Simulation summary

[HSE06 on r2SCAN geometries] amorphous In-Ga oxide (In:Ga = 3:1), O atom (bonded to 3 In and 1 Ga at 1.92 to 2.23 Å), defect-free, quenched sample 6 (remark: such values missed their lab check; a learned potential made the glass; the sign means little, as η is near 1): ¹⁷O quadrupole coupling C_Q (eQV_zz/h) = 1.64 MHz
[HSE06 on r2SCAN geometries] amorphous In-Ga-Zn oxide (In:Ga:Zn = 1:4:1), O atom (bonded to 2 In and 1 Ga; 3.89 Å from the defect) at an O vacancy holding one H (charge -1; as H on metal; the missing O was bonded to 1 In, 2 Ga and 1 Zn; nearest metals Zn at 2.1 Å, In at 2.2 Å, Ga at 2.2 Å, Ga at 2.8 Å and Zn at 3.1 Å) (remark: such values missed their lab check; a learned potential made the glass; it may ionize in a larger cell; metals trap two of the electrons, and in HSE06 such forms are almost never as stable as charge +1): ¹⁷O quadrupole coupling C_Q (eQV_zz/h) = 5.13 MHz
[LAK on r2SCAN geometries] amorphous In-Ga mixed oxide with a molar In-to-Ga ratio of 1:5, O atom (bonded to 3 Ga; 3.16 Å from the defect) at an O vacancy (charge 0; the missing O was bonded to 3 Ga; nearest metals Ga at 1.4 Å, Ga at 1.8 Å, Ga at 2.2 Å, Ga at 3.4 Å and Ga at 3.4 Å) (remark: such values missed their lab check; a learned potential made the glass): ¹⁷O quadrupole coupling C_Q (eQV_zz/h) = 3.82 MHz
[LAK on r2SCAN geometries] amorphous In-Ga-Zn oxide (In:Ga:Zn = 10:1:1), O atom (bonded to 4 In; 3.94 Å from the defect) at an O vacancy holding one H (charge -1; as H on metal; the missing O was bonded to 4 In; nearest metals In at 2.0 Å, In at 2.4 Å, Zn at 2.6 Å, In at 2.8 Å and In at 2.8 Å) (remark: such values missed their lab check; a learned potential made the glass; it may ionize in a larger cell; metals trap two of the electrons, and in HSE06 such forms are almost never as stable as charge +1; includes a lasting rearrangement of the glass): ¹⁷O quadrupole coupling C_Q (eQV_zz/h) = 2.69 MHz
[HSE06 on r2SCAN geometries] amorphous Ga-Zn mixed oxide with a molar Ga-to-Zn ratio of 1:2, O atom (bonded to 2 Ga and 2 Zn at 1.87 to 2.10 Å), pristine, quenched model 7 (remark: such values missed their lab check; a learned potential made the glass): ¹⁷O quadrupole coupling C_Q (eQV_zz/h) = -2.83 MHz
[HSE06 on r2SCAN geometries] amorphous In-Ga mixed oxide with a molar In-to-Ga ratio of 1:1, O atom (bonded to 3 In and 1 Ga at 1.89 to 2.30 Å), pristine, quenched model 5 (remark: such values missed their lab check; a learned potential made the glass): ¹⁷O quadrupole coupling C_Q (eQV_zz/h) = 2.35 MHz
[DFT-r2SCAN] amorphous Ga-Zn mixed oxide with a molar Ga-to-Zn ratio of 2:1, O atom (bonded to 2 Ga and 1 Zn; 3.84 Å from the defect) at an O vacancy holding one H (charge -1; as H on metal; the missing O was bonded to 3 Ga; nearest metals Ga at 1.5 Å, Ga at 1.7 Å, Ga at 2.1 Å, Zn at 3.6 Å and Ga at 3.6 Å) (remark: such values missed their lab check; a learned potential made the glass; metals trap two of the electrons): ¹⁷O quadrupole coupling C_Q (eQV_zz/h) = 4.94 MHz, EFG asymmetry parameter η = 0.43
[DFT-r2SCAN] amorphous In-Zn oxide (In:Zn = 1:3), O atom (bonded to 4 Zn; 3.55 Å from the defect) at an O vacancy (charge +2; the missing O was bonded to 1 In and 3 Zn; nearest metals Zn at 2.3 Å, Zn at 2.3 Å, Zn at 2.5 Å, In at 2.5 Å and Zn at 3.1 Å) (remark: such values missed their lab check; a learned potential made the glass; includes a lasting rearrangement of the glass; the sign means little, as η is near 1): ¹⁷O quadrupole coupling C_Q (eQV_zz/h) = 2.14 MHz, EFG asymmetry parameter η = 0.99
[DFT-r2SCAN] amorphous oxide with a metal composition of In:Ga:Zn = 1:1:2, O atom (bonded to 1 Ga and 2 Zn; 3.90 Å from the defect) at interstitial H (charge -1; as a hydroxyl; nearest metals Zn at 2.4 Å, Zn at 2.5 Å, Zn at 2.5 Å, Ga at 2.5 Å and Zn at 2.9 Å) (remark: such values missed their lab check; a learned potential made the glass; it may ionize in a larger cell; metals trap two of the electrons, and in HSE06 such forms are almost never as stable as charge +1): ¹⁷O quadrupole coupling C_Q (eQV_zz/h) = 4.20 MHz, EFG asymmetry parameter η = 0.15
[DFT-r2SCAN] amorphous In2O3, O atom (bonded to 3 In; 3.38 Å from the defect) at interstitial H (charge +1; as a hydroxyl; nearest metals In at 2.6 Å, In at 2.7 Å, In at 2.8 Å, In at 2.9 Å and In at 2.9 Å) (remark: such values missed their lab check; a learned potential made the glass): ¹⁷O quadrupole coupling C_Q (eQV_zz/h) = 4.35 MHz, EFG asymmetry parameter η = 0.38
[DFT-r2SCAN] amorphous oxide with a metal composition of In:Ga:Zn = 2:1:3, O atom (bonded to 2 In and 2 Zn; 2.63 Å from the defect) at an O vacancy holding two H (charge 0; as two H on metals; the missing O was bonded to 3 In and 1 Zn; nearest metals In at 2.0 Å, In at 2.1 Å, Zn at 2.5 Å, In at 2.6 Å and Zn at 3.2 Å) (remark: such values missed their lab check; a learned potential made the glass): ¹⁷O quadrupole coupling C_Q (eQV_zz/h) = -2.85 MHz, EFG asymmetry parameter η = 0.79
[HSE06 on r2SCAN geometries] amorphous oxide with a metal composition of In:Ga:Zn = 3:2:1, O atom (bonded to 3 In and 1 Ga at 1.85 to 2.35 Å), pristine, quenched model 5 (remark: such values missed their lab check; a learned potential made the glass): ¹⁷O quadrupole coupling C_Q (eQV_zz/h) = -2.83 MHz
[LAK on r2SCAN geometries] amorphous Ga-Zn oxide (Ga:Zn = 5:1), O atom (of a hydroxyl; neighbours Ga at 1.88 Å (which has 5 O), Ga at 2.09 Å (5 O); H at 0.990 Å; 0.99 Å from the defect) at interstitial H (charge -1; as a hydroxyl; nearest metals Zn at 2.3 Å, Ga at 2.3 Å, Ga at 2.4 Å, Ga at 2.7 Å and Ga at 3.0 Å) (remark: such values missed their lab check; a learned potential made the glass; metals trap two of the electrons; includes a lasting rearrangement of the glass; the sign means little, as η is near 1): ¹⁷O quadrupole coupling C_Q (eQV_zz/h) = -5.63 MHz, EFG asymmetry parameter η = 0.91
[HSE06 on r2SCAN geometries] amorphous In-Zn oxide (In:Zn = 1:1), O atom (bonded to 1 In and 3 Zn; 3.17 Å from the defect) at an O vacancy (charge +2; the missing O was bonded to 1 In and 2 Zn; nearest metals Zn at 2.0 Å, Zn at 2.1 Å, In at 2.2 Å, Zn at 3.4 Å and Zn at 3.6 Å) (remark: such values missed their lab check; a learned potential made the glass): ¹⁷O quadrupole coupling C_Q (eQV_zz/h) = -1.37 MHz
[HSE06 on r2SCAN geometries] amorphous oxide with a metal composition of In:Ga:Zn = 1:2:1, O atom (bonded to 2 In and 2 Zn; 2.99 Å from the defect) at an O vacancy holding one H (charge +1; as H on metal; the missing O was bonded to 2 Ga and 1 Zn; nearest metals Ga at 1.7 Å, Zn at 2.2 Å, Ga at 2.9 Å, Ga at 3.0 Å and Zn at 3.3 Å) (remark: such values missed their lab check; a learned potential made the glass; includes a lasting rearrangement of the glass; the sign means little, as η is near 1): ¹⁷O quadrupole coupling C_Q (eQV_zz/h) = 1.71 MHz
[HSE06 on r2SCAN geometries] amorphous Ga-Zn mixed oxide with a molar Ga-to-Zn ratio of 1:1, O atom (bonded to 2 Ga and 1 Zn; 2.79 Å from the defect) (the lower in coupling of 2 such) at an O vacancy with one H 3.9 Å away (charge -1; as H on metal; the missing O was bonded to 3 Ga; the metals nearest to the vacant site are Ga at 1.3 Å, Ga at 1.5 Å, Zn at 1.8 Å, Zn at 3.2 Å and Zn at 3.3 Å) (remark: such values missed their lab check; a learned potential made the glass; metals trap two of the electrons): ¹⁷O quadrupole coupling C_Q (eQV_zz/h) = 5.03 MHz
[DFT-r2SCAN] amorphous In-Ga mixed oxide with a molar In-to-Ga ratio of 2:1, O atom (bonded to 3 In and 1 Ga at 1.85 to 2.40 Å), pristine, quenched model 6 (remark: such values missed their lab check; a learned potential made the glass): ¹⁷O quadrupole coupling C_Q (eQV_zz/h) = 2.21 MHz, EFG asymmetry parameter η = 0.33
[LAK on r2SCAN geometries] amorphous In-Zn mixed oxide with a molar In-to-Zn ratio of 5:1, O atom (neighbours In at 2.10 Å (which has 6 O), In at 2.11 Å (5 O), In at 2.14 Å (6 O); 2.56 Å from the defect) at an O vacancy holding two H (charge 0; as two H on metals; the missing O was bonded to 3 In; nearest metals In at 2.0 Å, In at 2.3 Å, In at 2.5 Å, Zn at 2.9 Å and In at 3.4 Å) (remark: such values missed their lab check; a learned potential made the glass): ¹⁷O quadrupole coupling C_Q (eQV_zz/h) = 3.97 MHz, EFG asymmetry parameter η = 0.56
[DFT-r2SCAN] amorphous oxide with a metal composition of In:Ga:Zn = 2:1:2, O atom (bonded to 1 In and 2 Zn; 1.67 Å from the defect) at interstitial H (charge +1; as a hydroxyl; nearest metals Zn at 2.5 Å, Ga at 2.5 Å, Zn at 2.5 Å, In at 2.7 Å and In at 2.7 Å) (remark: such values missed their lab check; a learned potential made the glass; includes a lasting rearrangement of the glass): ¹⁷O quadrupole coupling C_Q (eQV_zz/h) = -2.54 MHz, EFG asymmetry parameter η = 0.75
[DFT-r2SCAN] amorphous oxide with a metal composition of In:Ga:Zn = 2:3:1, O atom (bonded to 1 In, 1 Ga and 1 Zn at 1.81 to 2.08 Å), pristine, quenched model 7 (remark: such values missed their lab check; a learned potential made the glass): ¹⁷O quadrupole coupling C_Q (eQV_zz/h) = -5.21 MHz, EFG asymmetry parameter η = 0.85
[DFT-r2SCAN] amorphous oxide with a metal composition of In:Ga:Zn = 1:3:6, O atom (bonded to 2 Ga and 1 Zn; 2.88 Å from the defect) at an O vacancy holding one H (charge -1; as H on metal; the missing O was bonded to 1 In, 1 Ga and 2 Zn; nearest metals Zn at 1.6 Å, Zn at 1.8 Å, Ga at 2.2 Å, In at 2.3 Å and Zn at 2.6 Å) (remark: such values missed their lab check; a learned potential made the glass; it may ionize in a larger cell; metals trap two of the electrons, and in HSE06 such forms are almost never as stable as charge +1): ¹⁷O quadrupole coupling C_Q (eQV_zz/h) = 4.75 MHz, EFG asymmetry parameter η = 0.59
[HSE06 on r2SCAN geometries] amorphous Ga2O3, O atom (bonded to 3 Ga; 4.00 Å from the defect) (the lower in coupling of 2 such) at interstitial H (charge -1; as a hydroxyl; nearest metals Ga at 2.4 Å, Ga at 2.6 Å, Ga at 3.0 Å, Ga at 3.4 Å and Ga at 3.4 Å) (remark: such values missed their lab check; a learned potential made the glass; metals trap two of the electrons; includes a lasting rearrangement of the glass): ¹⁷O quadrupole coupling C_Q (eQV_zz/h) = 6.15 MHz
[HSE06 on r2SCAN geometries] amorphous In-Zn mixed oxide with a molar In-to-Zn ratio of 2:1, O atom (bonded to 4 In; to 3 In without the defect; 2.45 Å from the defect) at an O vacancy holding one H (charge +1; as H on metal; the missing O was bonded to 3 In and 1 Zn; nearest metals In at 1.9 Å, In at 2.3 Å, In at 2.3 Å, Zn at 2.7 Å and In at 3.3 Å) (remark: such values missed their lab check; a learned potential made the glass): ¹⁷O quadrupole coupling C_Q (eQV_zz/h) = 3.66 MHz
[DFT-r2SCAN] amorphous oxide with a metal composition of In:Ga:Zn = 3:1:1, O atom (bonded to 3 In and 1 Zn; 2.74 Å from the defect) at an O vacancy (charge 0; the missing O was bonded to 2 In and 1 Ga; nearest metals In at 1.6 Å, Ga at 1.7 Å, In at 2.2 Å, In at 3.1 Å and Zn at 3.5 Å) (remark: such values missed their lab check; a learned potential made the glass): ¹⁷O quadrupole coupling C_Q (eQV_zz/h) = 3.84 MHz, EFG asymmetry parameter η = 0.64
[DFT-r2SCAN] amorphous In-Ga oxide (In:Ga = 1:2), O atom (bonded to 1 In and 2 Ga; 3.60 Å from the defect) at interstitial H (charge -1; as H on metal; nearest metals Ga at 1.6 Å, In at 2.5 Å, Ga at 2.7 Å, Ga at 2.8 Å and In at 3.5 Å) (remark: such values missed their lab check; a learned potential made the glass; usually not the lowest form at this charge; includes a lasting rearrangement of the glass): ¹⁷O quadrupole coupling C_Q (eQV_zz/h) = 4.81 MHz, EFG asymmetry parameter η = 0.86
[HSE06 on r2SCAN geometries] amorphous In-Ga-Zn oxide (In:Ga:Zn = 1:3:2), O atom (neighbours Ga at 1.86 Å (which has 4 O), Ga at 2.04 Å (5 O), Zn at 2.14 Å (5 O), In at 2.41 Å (6 O); 2.33 Å from the defect) at an O vacancy (charge +2; the missing O was bonded to 2 Ga and 1 Zn; nearest metals Ga at 2.0 Å, Zn at 2.2 Å, Ga at 2.2 Å, Ga at 2.9 Å and Ga at 2.9 Å) (remark: such values missed their lab check; a learned potential made the glass): ¹⁷O quadrupole coupling C_Q (eQV_zz/h) = -2.52 MHz, EFG asymmetry parameter η = 0.48
[DFT-r2SCAN] amorphous oxide with a metal composition of In:Ga:Zn = 4:1:1, O atom (bonded to 3 In and 1 Ga at 1.94 to 2.30 Å), pristine, quenched model 6 (remark: such values missed their lab check; a learned potential made the glass): ¹⁷O quadrupole coupling C_Q (eQV_zz/h) = -2.38 MHz, EFG asymmetry parameter η = 0.43
[LAK on r2SCAN geometries] amorphous In-Zn mixed oxide with a molar In-to-Zn ratio of 1:5, O atom (bonded to 2 In and 2 Zn; 3.02 Å from the defect) at an O vacancy holding one H (charge +1; as H on metal; the missing O was bonded to 4 Zn; nearest metals Zn at 1.9 Å, Zn at 2.0 Å, Zn at 2.1 Å, Zn at 2.1 Å and Zn at 3.5 Å) (remark: such values missed their lab check; a learned potential made the glass): ¹⁷O quadrupole coupling C_Q (eQV_zz/h) = 2.47 MHz
[LAK on r2SCAN geometries] amorphous In-Zn mixed oxide with a molar In-to-Zn ratio of 1:2, O atom (bonded to 4 In; 3.72 Å from the defect) at interstitial H (charge -1; as H on metal; nearest metals Zn at 1.8 Å, In at 1.9 Å, In at 2.3 Å, Zn at 2.8 Å and Zn at 3.2 Å) (remark: such values missed their lab check; a learned potential made the glass; usually not the lowest form at this charge; includes a lasting rearrangement of the glass): ¹⁷O quadrupole coupling C_Q (eQV_zz/h) = -0.60 MHz
[HSE06 on r2SCAN geometries] amorphous Ga-Zn mixed oxide with a molar Ga-to-Zn ratio of 1:5, O atom (bonded to 4 Zn at 1.95 to 1.99 Å), pristine, quenched model 4 (remark: such values missed their lab check; a learned potential made the glass): ¹⁷O quadrupole coupling C_Q (eQV_zz/h) = 1.21 MHz